Relaxed structures from a DFT study of interstitial O near the interface of Al2O3 on Ge(001)

They can include metastable forms and reference structures, such as a clean host or a free molecule. Learned potentials proposed many of the starting structures, and made any amorphous part.

A periodic cell (Al52Ge96H4O91), relaxed in r2SCAN:
243
Lattice="11.3521 0 0 0 11.3521 0 0.9681 0.4424 29.8057" pbc="T T T"
Ge 4.285 4.088 0.452
Ge 7.583 1.332 0.555
Ge 6.975 7.32 0.606
Ge 2.149 1.659 0.767
Ge 10.824 4.788 0.755
Ge 1.254 6.488 0.836
O 8.906 7.535 0.999
Ge 9.938 9.263 1.053
Ge 6.093 2.924 1.812
Ge 3.17 5.677 2.033
Ge 0.434 2.955 2.082
Ge 5.237 9.501 2.111
Ge 8.791 11.241 2.085
Ge 3.467 0.035 2.247
Ge 9.258 5.998 2.162
Ge 0.489 8.413 2.234
Ge 7.413 4.588 3.185
Ge 4.443 7.402 3.285
Ge 10.235 1.504 3.363
Ge 4.683 1.704 3.54
Ge 1.733 10.143 3.494
Ge 7.216 10.125 3.537
Ge 1.78 4.365 3.589
Ge 10.373 7.307 3.822
Ge 8.791 3.058 4.697
Ge 5.975 5.969 4.685
Ge 0.274 0.183 4.883
Ge 3.089 8.681 4.91
Ge 8.719 8.717 4.944
Ge 6.032 0.291 5.003
Ge 3.204 3.017 4.973
Ge 0.395 5.782 5.058
Ge 4.616 4.537 6.249
Ge 1.75 1.56 6.315
Ge 7.47 1.702 6.326
Ge 10.224 4.349 6.277
Ge 7.361 7.234 6.299
Ge 4.563 10.121 6.276
Ge 10.186 10.145 6.309
Ge 1.749 7.28 6.406
Ge 3.155 0.14 7.723
Ge 8.84 0.234 7.744
Ge 0.302 2.976 7.712
Ge 5.997 3.093 7.697
Ge 8.82 5.808 7.677
Ge 0.25 8.697 7.722
Ge 5.972 8.703 7.696
Ge 3.196 5.866 7.751
Ge 4.574 1.612 9.102
Ge 1.725 4.428 9.116
Ge 7.425 4.441 9.139
Ge 10.202 7.248 9.135
Ge 4.578 7.302 9.143
Ge 1.701 10.104 9.109
Ge 7.392 10.128 9.117
Ge 10.264 1.602 9.173
Ge 6.003 0.212 10.549
Ge 11.689 0.175 10.538
Ge 3.101 2.967 10.532
Ge 6.014 5.881 10.506
Ge 3.103 8.686 10.513
Ge 8.784 8.685 10.545
Ge 8.818 3.009 10.557
Ge 11.659 5.848 10.551
Ge 4.572 4.431 11.826
Ge 4.51 10.127 11.879
Ge 10.236 10.139 11.897
Ge 1.701 1.557 12.029
Ge 7.444 1.597 12.021
Ge 10.263 4.386 11.965
Ge 1.706 7.305 11.979
Ge 7.362 7.261 11.988
Ge 5.939 3.073 13.309
Ge 3.181 5.809 13.255
Ge 8.839 5.817 13.337
Ge 5.865 8.713 13.31
Ge 11.626 8.791 13.358
Ge 3.146 11.462 13.408
Ge 8.953 11.54 13.419
Ge 11.558 2.898 13.464
Ge 1.811 4.34 14.634
Ge 7.36 10.115 14.607
Ge 4.665 1.517 14.727
Ge 10.206 7.329 14.697
Ge 7.456 4.354 14.769
Ge 4.474 7.242 14.751
Ge 1.641 10.177 14.916
Ge 10.132 1.651 15.146
Ge 11.773 5.896 15.833
Ge 6.463 0.519 15.98
Ge 6.258 6.083 15.975
Ge 8.557 8.59 16.025
Ge 3.11 2.808 16.085
Ge 2.769 8.381 16.146
Ge 7.939 2.501 16.352
Ge 0.568 0.459 16.554
O 7.469 7.251 16.666
O 1.502 7.074 16.826
H 11.047 5.199 16.995
O 1.773 1.921 17.068
O 6.37 3.149 17.343
O 9.091 9.516 17.378
H 5.962 11.552 17.376
O 3.565 9.165 17.452
O 3.573 3.567 17.628
O 5.759 5.864 17.699
O 8.705 2.346 18.037
O 11.693 11.023 18.072
O 6.457 9.155 18.184
Al 5.239 4.234 18.371
Al 6.573 7.353 18.544
Al 1.842 3.16 18.55
Al 0.994 6.779 18.588
Al 4.762 9.184 18.676
O 1.681 5.105 18.81
O 11.41 3.076 18.942
Al 7.047 2.431 18.952
Al 8.322 9.374 18.975
O 5.756 1.319 19.211
O 1.258 8.354 19.178
O 10.749 6.222 19.314
O 8.116 7.581 19.391
Al 11.675 9.802 19.371
Al 9.877 2.232 19.501
O 5.019 7.68 19.555
O 6.606 3.976 19.685
O 4.35 4.758 19.808
O 10.042 9.177 19.828
O 4.431 10.419 19.895
Al 11.208 4.591 20.012
O 7.677 10.681 20.004
O 2.467 3.007 20.208
Al 5.992 11.318 20.187
O 8.105 1.895 20.321
Al 2.704 4.93 20.333
Al 9.789 7.445 20.314
O 10.267 0.694 20.517
O 9.779 3.738 20.658
O 1.329 10.708 20.688
Al 5.619 4.401 21.103
O 2.962 6.571 21.103
Al 3.069 10.49 21.058
Al 8.562 0.319 21.286
O 1.057 4.969 21.28
Al 4.534 7.509 21.273
Al 8.427 3.109 21.586
O 5.654 6.104 21.642
Al 11.593 0.434 21.663
O 11.18 7.383 21.705
Al 2.683 2.376 21.849
O 8.795 6.966 21.794
Al 1.402 6.611 21.942
O 3.417 0.652 22.003
O 4.565 3.257 22.026
O 6.215 8.49 21.999
O 3.484 9.024 21.981
O 6.21 11.5 21.971
Al 7.077 6.96 22.194
O 0.935 1.888 22.327
O 7.252 4.183 22.282
O 8.854 1.655 22.542
O 8.473 10.325 22.579
Al 10.058 7.083 23.044
Al 6.719 9.864 22.981
Al 4.869 0.602 23.056
O 11.234 10.873 23.172
O 2.552 3.251 23.464
O 1.694 6.717 23.61
Al 3.79 9.092 23.74
Al 4.272 3.437 23.762
O 7.369 6.39 23.855
Al 9.688 10.21 23.888
O 5.089 10.375 23.868
Al 7.094 4.558 24.037
Al 0.887 2.694 24.063
O 9.999 8.453 24.141
O 10.402 5.77 24.235
O 4.409 7.579 24.204
O 4.758 1.815 24.321
Al 8.884 1.825 24.259
O 10.305 2.903 24.425
O 5.278 4.742 24.444
O 7.357 2.729 24.486
Al 0.974 10.881 24.607
O 7.098 9.084 24.654
O 2.541 10.022 24.656
Al 12.145 5.912 24.765
O 9.029 11.534 24.937
O 1.295 1.216 25.061
O 0.941 4.227 25.22
Al 7.539 7.44 25.244
Al 4.794 6.313 25.271
Al 9.924 4.406 25.403
O 8.133 4.673 25.625
O 11.225 9.975 25.672
Al 10.632 8.204 25.955
Al 6.319 10.019 26.006
O 6.534 0.425 26.092
Al 5.1 1.484 26.068
Al 7.301 3.178 26.235
O 11.981 6.956 26.195
O 6.221 6.821 26.305
O 8.937 7.558 26.264
Al 3.165 10.149 26.389
O 3.669 0.571 26.526
O 3.642 5.881 26.526
Al 8.386 11.639 26.665
Al 2.074 1.43 26.764
O 8.561 2.123 26.788
O 5.667 2.986 26.797
O 2.83 3.072 26.795
O 4.833 9.57 26.777
Al 0.985 3.865 27.016
O 10.486 4.076 27.044
O 2.69 8.525 27.017
O 7.813 9.915 27.05
Al 2.157 6.815 27.285
O 1.605 10.977 27.31
O 11.946 2.182 27.48
Al 11.165 10.435 27.512
Al 3.651 4.385 27.644
O 9.962 11.705 27.584
Al 10.163 2.267 27.703
O 10.438 8.818 27.699
Al 8.694 8.531 27.8
O 1.874 5.085 27.964
Al 6.215 6.697 28.086
Al 3.925 8.637 28.404
O 5.352 5.173 28.562
H 5.711 10.467 28.575
O 7.911 7.048 28.655
O 2.72 7.291 28.997
O 5.409 7.929 28.95
Al 2.028 10.9 29.078
H 11.034 4.997 29.268
O 7.457 0.768 29.357
O 2.272 1.232 29.351
O 9.655 2.642 29.363
O 3.385 9.955 29.411
O 11.697 10.349 29.365
O 8.248 9.376 29.482
O 3.937 3.44 29.584
Ge 6.799 10.481 29.608

A periodic cell (Al52Ge96H4O91, charge -1, net moment 1 μB), relaxed in r2SCAN:
243
Lattice="11.3521 0 0 0 11.3521 0 0.9681 0.4424 29.8057" pbc="T T T"
Ge 6.484 8.539 0.334
Ge 4.447 4.278 0.447
Ge 7.472 1.574 0.634
Ge 2.264 2.057 0.647
Ge 10.465 4.899 0.839
Ge 0.992 6.527 0.811
Ge 9.737 9.698 0.839
Ge 3.059 5.742 1.923
Ge 5.98 2.982 1.965
Ge 0.259 3.059 1.992
Ge 8.626 6.05 2.006
Ge 8.706 0.099 2.147
Ge 0.093 8.399 2.102
Ge 3.887 10.893 2.115
Ge 5.585 8.968 2.545
Ge 1.749 9.941 3.239
Ge 10.274 1.517 3.401
Ge 7.413 4.416 3.391
Ge 4.703 1.456 3.456
Ge 1.773 4.296 3.49
Ge 4.429 7.071 3.512
Ge 10.127 7.083 3.652
Ge 7.439 10.052 3.697
Ge 0.386 0.072 4.761
Ge 3.187 2.842 4.847
Ge 8.812 2.93 4.827
Ge 0.348 5.718 4.924
Ge 5.973 5.725 4.879
Ge 3.033 8.557 4.881
Ge 6.051 0.162 5.04
Ge 8.839 8.578 5.034
Ge 1.747 1.47 6.279
Ge 4.571 4.296 6.29
Ge 10.239 4.316 6.282
Ge 7.348 7.168 6.347
Ge 4.531 10.011 6.261
Ge 10.306 10.052 6.296
Ge 7.48 1.562 6.395
Ge 1.687 7.156 6.369
Ge 0.306 2.904 7.69
Ge 3.161 5.734 7.712
Ge 8.825 5.745 7.704
Ge 5.943 8.62 7.718
Ge 3.153 11.414 7.71
Ge 8.894 11.454 7.747
Ge 5.997 2.945 7.757
Ge 0.292 8.604 7.752
Ge 4.574 1.491 9.142
Ge 1.722 4.331 9.128
Ge 7.431 4.352 9.146
Ge 4.555 7.182 9.122
Ge 1.73 10.021 9.125
Ge 7.409 10.029 9.123
Ge 10.281 1.52 9.165
Ge 10.212 7.174 9.157
Ge 3.11 2.883 10.548
Ge 6.016 5.797 10.505
Ge 3.125 8.595 10.519
Ge 0.357 11.455 10.543
Ge 8.834 2.926 10.56
Ge 11.669 5.766 10.564
Ge 8.793 8.602 10.568
Ge 6.03 11.467 10.571
Ge 4.58 4.357 11.837
Ge 4.534 10.033 11.894
Ge 10.246 10.075 11.904
Ge 1.713 1.482 12.047
Ge 7.457 1.528 12.033
Ge 10.273 4.308 11.976
Ge 1.716 7.234 11.988
Ge 7.365 7.181 11.997
Ge 5.955 3.011 13.323
Ge 3.196 5.746 13.266
Ge 8.851 5.746 13.344
Ge 5.887 8.639 13.333
Ge 11.643 8.731 13.367
Ge 3.171 11.392 13.416
Ge 8.971 11.48 13.432
Ge 11.575 2.833 13.482
Ge 7.372 10.066 14.621
Ge 4.676 1.461 14.743
Ge 1.823 4.287 14.651
Ge 10.214 7.273 14.699
Ge 7.467 4.301 14.786
Ge 4.487 7.179 14.769
Ge 1.658 10.128 14.928
Ge 10.144 1.597 15.16
Ge 11.785 5.851 15.845
Ge 6.479 0.475 15.998
Ge 6.279 6.039 15.994
Ge 8.582 8.552 16.033
Ge 3.131 2.769 16.105
Ge 2.793 8.34 16.159
Ge 7.961 2.456 16.367
Ge 0.587 0.423 16.567
O 7.487 7.218 16.682
O 1.506 7.044 16.835
H 11.063 5.158 17.012
O 1.789 1.892 17.093
O 6.39 3.136 17.369
O 9.126 9.484 17.38
H 5.973 11.502 17.39
O 3.594 9.118 17.47
O 3.596 3.542 17.644
O 5.784 5.843 17.721
O 8.724 2.325 18.054
O 11.722 10.991 18.088
O 6.491 9.143 18.185
Al 5.26 4.216 18.391
Al 6.612 7.339 18.545
Al 1.859 3.14 18.566
Al 1.009 6.756 18.593
Al 4.8 9.169 18.685
O 1.698 5.083 18.812
Al 7.065 2.418 18.968
O 11.428 3.053 18.974
Al 8.363 9.365 18.982
O 5.783 1.293 19.215
O 1.287 8.323 19.197
O 10.766 6.206 19.328
O 8.153 7.571 19.389
Al 11.711 9.776 19.387
Al 9.883 2.215 19.53
O 5.072 7.675 19.575
O 6.628 3.961 19.719
O 4.38 4.77 19.821
O 10.075 9.162 19.834
O 4.472 10.398 19.913
Al 11.221 4.576 20.026
O 7.717 10.661 20.022
O 2.507 3.007 20.217
Al 6.035 11.3 20.2
O 8.119 1.892 20.337
Al 2.726 4.923 20.334
Al 9.802 7.434 20.325
O 10.272 0.691 20.545
O 9.785 3.739 20.67
O 1.372 10.701 20.689
Al 5.643 4.426 21.128
O 2.976 6.574 21.078
Al 3.111 10.481 21.077
Al 8.54 0.319 21.341
O 1.075 4.969 21.283
Al 4.547 7.504 21.274
Al 11.628 0.44 21.647
Al 8.421 3.125 21.595
O 5.671 6.124 21.689
O 11.187 7.39 21.715
O 8.797 6.979 21.81
Al 2.74 2.385 21.861
Al 1.416 6.622 21.919
O 3.472 0.658 21.998
O 4.586 3.294 22.047
O 3.52 9 21.995
O 6.298 11.543 21.967
O 6.26 8.511 22.077
O 0.978 1.897 22.306
O 7.275 4.217 22.322
Al 7.092 6.977 22.267
O 8.836 1.678 22.559
O 8.509 10.333 22.654
Al 4.939 0.615 23.037
Al 10.056 7.116 23.053
Al 6.774 9.853 23.099
O 11.289 10.876 23.147
O 2.591 3.253 23.478
O 1.744 6.721 23.579
Al 4.313 3.464 23.796
Al 3.861 9.087 23.755
O 5.131 10.386 23.829
O 7.421 6.439 23.932
Al 9.764 10.252 23.947
Al 0.905 2.714 24.028
Al 7.127 4.591 24.088
O 10.413 5.799 24.216
O 10.012 8.468 24.18
O 4.855 1.836 24.292
Al 8.901 1.862 24.27
O 4.449 7.595 24.317
O 10.325 2.928 24.391
O 5.314 4.782 24.494
O 7.403 2.778 24.552
O 2.611 10.043 24.643
Al 1.056 10.908 24.559
Al 0.808 5.938 24.717
O 7.146 9.098 24.799
O 1.321 1.242 25.023
O 9.088 11.594 24.954
O 0.908 4.253 25.168
Al 9.959 4.422 25.38
Al 4.891 6.352 25.395
Al 7.664 7.454 25.366
O 11.263 10.056 25.612
O 8.182 4.729 25.656
Al 10.736 8.261 25.948
Al 5.216 1.487 26.034
O 12.035 7 26.122
O 6.622 0.399 26.155
Al 7.351 3.25 26.321
Al 6.475 9.99 26.255
O 3.74 0.616 26.434
O 6.333 6.861 26.421
O 9.073 7.591 26.416
Al 3.278 10.177 26.379
Al 2.128 1.466 26.692
O 2.792 3.118 26.651
O 3.756 5.914 26.677
Al 8.475 11.695 26.689
O 5.706 2.992 26.788
O 8.594 2.166 26.852
O 4.915 9.599 26.892
Al 0.934 3.87 26.954
O 10.481 4.074 27.029
O 2.767 8.542 26.957
O 8.065 9.977 27.131
Al 2.125 6.879 27.28
O 1.725 11.036 27.272
O 11.988 2.195 27.482
Al 11.306 10.558 27.473
O 10.051 0.415 27.57
Al 3.452 4.402 27.598
O 10.74 8.883 27.68
Al 10.194 2.291 27.765
O 1.777 5.134 27.849
Al 9.002 8.677 27.914
Al 6.333 6.788 28.22
Al 3.868 8.637 28.436
H 4.88 0.804 28.495
O 7.751 7.732 28.835
O 6.405 5.176 28.889
O 2.382 7.457 28.983
O 5.055 7.556 29.033
Al 2.143 11.107 29.062
O 2.562 1.423 29.248
H 11.034 5.008 29.22
O 6.401 10.035 29.201
O 3.992 3.901 29.29
O 11.785 10.727 29.341
O 7.263 1.189 29.402
O 9.71 2.643 29.438
O 3.424 10.044 29.377
Ge 5.739 11.613 29.608
O 9.218 9.481 29.738

A periodic cell (Al52Ge96H4O91), relaxed in r2SCAN:
243
Lattice="11.3521 0 0 0 11.3521 0 0.9681 0.4424 29.8057" pbc="T T T"
O 8.471 8.71 0.136
Ge 5.056 10.525 0.398
Ge 2.126 1.919 0.543
Ge 4.403 4.259 0.497
Ge 7.848 7.069 0.616
Ge 7.477 1.415 0.676
Ge 10.757 4.755 0.727
Ge 1.122 6.532 0.805
Ge 9.856 9.68 0.882
O 6.424 7.274 1.581
Ge 3.403 0.268 1.899
Ge 5.972 2.93 1.91
Ge 0.396 2.963 1.973
Ge 3.095 5.765 1.999
Ge 0.245 8.46 2.062
Ge 5.697 8.835 2.102
Ge 8.77 0.063 2.187
Ge 9.061 5.658 2.159
Ge 1.735 10.128 3.237
Ge 10.269 1.555 3.404
Ge 7.319 4.42 3.36
Ge 4.637 1.598 3.51
Ge 1.783 4.32 3.501
Ge 4.34 7.313 3.462
Ge 10.218 7.226 3.633
Ge 7.316 10.025 3.551
Ge 0.343 0.14 4.794
Ge 8.774 2.984 4.792
Ge 5.915 5.894 4.774
Ge 5.979 0.149 4.935
Ge 3.175 2.95 4.929
Ge 0.323 5.749 4.909
Ge 2.979 8.717 4.872
Ge 8.757 8.643 4.957
Ge 1.728 1.526 6.297
Ge 7.409 1.575 6.302
Ge 4.574 4.44 6.265
Ge 10.202 4.361 6.266
Ge 1.652 7.243 6.322
Ge 7.336 7.207 6.31
Ge 4.502 10.075 6.269
Ge 10.238 10.095 6.257
Ge 3.13 0.119 7.719
Ge 8.834 0.153 7.7
Ge 0.272 2.956 7.68
Ge 5.972 3.005 7.692
Ge 3.133 5.833 7.687
Ge 8.794 5.789 7.685
Ge 5.925 8.663 7.687
Ge 11.584 8.652 7.718
Ge 4.55 1.564 9.117
Ge 10.232 1.563 9.13
Ge 1.694 4.399 9.095
Ge 7.401 4.384 9.115
Ge 4.53 7.248 9.108
Ge 10.174 7.222 9.14
Ge 1.687 10.061 9.097
Ge 7.372 10.079 9.098
Ge 5.996 0.17 10.544
Ge 3.078 2.945 10.521
Ge 8.799 2.965 10.539
Ge 5.981 5.833 10.473
Ge 11.637 5.815 10.543
Ge 3.088 8.647 10.502
Ge 8.756 8.651 10.547
Ge 11.663 11.496 10.51
Ge 4.55 4.402 11.82
Ge 4.499 10.085 11.871
Ge 10.214 10.117 11.886
Ge 1.675 1.526 12.01
Ge 7.427 1.567 12.016
Ge 10.242 4.348 11.952
Ge 7.33 7.218 11.969
Ge 1.687 7.275 11.971
Ge 5.923 3.048 13.303
Ge 3.164 5.784 13.251
Ge 8.817 5.783 13.322
Ge 5.851 8.676 13.307
Ge 11.611 8.769 13.348
Ge 3.131 11.436 13.391
Ge 8.938 11.517 13.417
Ge 11.542 2.869 13.459
Ge 1.794 4.317 14.633
Ge 7.342 10.094 14.602
Ge 4.645 1.495 14.72
Ge 10.184 7.307 14.68
Ge 7.44 4.328 14.768
Ge 4.458 7.214 14.752
Ge 1.629 10.158 14.91
Ge 10.115 1.629 15.147
Ge 11.755 5.881 15.824
Ge 6.443 0.499 15.978
Ge 6.248 6.063 15.975
Ge 8.549 8.579 16.019
Ge 3.101 2.794 16.088
Ge 2.763 8.367 16.147
Ge 7.926 2.479 16.36
Ge 0.559 0.443 16.557
O 7.455 7.242 16.664
O 1.483 7.063 16.817
H 11.031 5.189 16.991
O 1.763 1.91 17.074
O 6.365 3.139 17.361
O 9.094 9.504 17.369
H 5.937 11.534 17.372
O 3.569 9.14 17.456
O 3.574 3.552 17.631
O 5.763 5.852 17.704
O 8.696 2.33 18.045
O 11.701 11.003 18.076
O 6.466 9.159 18.18
Al 5.239 4.225 18.379
Al 6.588 7.351 18.527
Al 1.835 3.145 18.555
Al 0.986 6.761 18.578
Al 4.773 9.182 18.674
O 1.678 5.089 18.797
Al 7.039 2.415 18.965
O 11.404 3.059 18.961
Al 8.336 9.373 18.974
O 5.761 1.288 19.216
O 1.264 8.329 19.182
O 10.742 6.207 19.31
O 8.127 7.577 19.377
Al 11.688 9.782 19.373
Al 9.861 2.223 19.516
O 5.046 7.68 19.556
O 6.604 3.96 19.712
O 4.357 4.77 19.812
O 10.051 9.166 19.822
O 4.444 10.397 19.915
Al 11.195 4.58 20.015
O 7.692 10.661 20.029
O 2.483 3.005 20.208
Al 6.007 11.298 20.207
O 8.099 1.888 20.332
Al 2.702 4.922 20.319
Al 9.779 7.435 20.307
O 10.256 0.697 20.533
O 9.761 3.739 20.664
O 1.347 10.7 20.685
Al 5.616 4.422 21.118
O 2.953 6.571 21.069
Al 3.084 10.475 21.078
Al 4.52 7.498 21.249
O 1.054 4.962 21.27
Al 8.542 11.667 21.326
Al 11.61 0.449 21.637
Al 8.401 3.119 21.59
O 5.647 6.123 21.675
O 11.169 7.375 21.691
O 8.775 6.974 21.797
Al 2.712 2.392 21.858
Al 1.395 6.611 21.911
O 3.432 0.652 22.008
O 4.558 3.295 22.047
O 3.5 8.989 21.994
O 6.244 11.518 21.984
O 6.232 8.51 22.082
Al 7.069 6.977 22.248
O 0.954 1.904 22.31
O 7.251 4.205 22.32
O 8.813 1.67 22.558
O 8.487 10.339 22.648
Al 10.045 7.103 23.03
Al 4.889 0.6 23.057
Al 6.743 9.873 23.078
O 11.257 10.904 23.144
O 2.565 3.256 23.484
O 1.713 6.705 23.575
Al 4.286 3.461 23.795
Al 3.834 9.063 23.753
O 7.382 6.432 23.917
Al 9.742 10.253 23.939
O 5.094 10.374 23.859
Al 0.886 2.697 24.039
Al 7.102 4.58 24.079
O 10.041 8.473 24.127
O 10.381 5.787 24.214
O 4.81 1.83 24.307
Al 8.857 1.834 24.271
O 10.284 2.896 24.419
O 4.425 7.595 24.378
O 5.296 4.769 24.508
Al 1.03 10.919 24.547
O 7.362 2.757 24.558
O 2.567 10.017 24.631
Al 12.128 5.921 24.714
O 7.123 9.12 24.797
O 1.306 1.237 25.045
O 9.014 11.563 24.981
O 0.869 4.237 25.179
Al 7.619 7.464 25.325
Al 9.926 4.405 25.382
Al 4.892 6.332 25.424
O 11.217 10.07 25.587
O 8.146 4.712 25.655
Al 10.734 8.265 25.9
Al 5.152 1.475 26.05
O 12.021 6.98 26.131
Al 6.391 9.979 26.223
O 6.56 11.737 26.161
Al 7.291 3.24 26.314
O 9.049 7.659 26.309
O 6.342 6.868 26.441
Al 3.216 10.147 26.358
O 3.702 0.581 26.456
O 2.751 3.09 26.674
O 3.762 5.868 26.707
Al 8.375 11.676 26.719
Al 2.102 1.437 26.753
O 5.643 2.985 26.812
O 8.497 2.144 26.905
O 4.856 9.602 26.917
Al 0.902 3.837 26.957
O 10.439 4.057 27.041
O 2.734 8.51 26.97
O 1.675 10.974 27.233
Al 2.149 6.828 27.265
O 7.879 9.953 27.29
Al 11.246 10.562 27.441
O 11.918 2.162 27.483
Al 3.461 4.343 27.623
O 10.681 8.893 27.645
O 9.961 11.731 27.576
Al 10.124 2.271 27.759
Al 8.948 8.653 27.84
O 1.767 5.088 27.867
Al 6.424 6.809 28.253
Al 3.905 8.616 28.409
O 8.116 7.341 28.756
H 5.539 10.542 28.845
O 6.228 5.187 28.872
O 2.578 1.353 29.022
O 2.619 7.288 28.97
O 5.313 7.837 29.006
Al 2.119 11.026 29.003
H 11.006 4.941 29.225
O 11.751 10.753 29.307
O 9.6 2.599 29.425
O 3.961 3.771 29.385
O 3.297 9.911 29.44
O 7.336 0.725 29.649
